First-principles data

Within r²SCAN, Ni₆Ge₂B (P6̄2m) is found to have a bulk modulus of 209 GPa. Within r²SCAN, Sr₃TaAs₃O (Pnma) is found to have a bulk modulus of 48 GPa. Within r²SCAN, MgHg2CdS4 (I-42m) is found to have a bulk modulus of 59 GPa. Within r²SCAN+rVV10, thortveitite-type scandium pyrogermanate (C2/m) is found to have a bulk modulus of 156 GPa. MoOs₃ (P6₃/mmc) was studied in r²SCAN, where its bulk modulus equals 385 GPa. Na2ZnGeO4 (Pc) was studied in r²SCAN+rVV10, where its bulk modulus equals 79 GPa. CaLaMgTaO₆ (P2₁) was studied in r²SCAN, where its bulk modulus equals 153 GPa. Fe2SiS4 (Pnma) was studied in r²SCAN, where its bulk modulus equals 70 GPa.